{"formula": "tetragonal AuPd2Sc3", "sg": "P4/mmm", "xc": "LDA", "volume per atom [Å³/atom]": 17.4}
{"formula": "cubic CaCoH6Li", "sg": "F-43m", "xc": "GGA-PBEsol", "volume per atom [Å³/atom]": 8.3}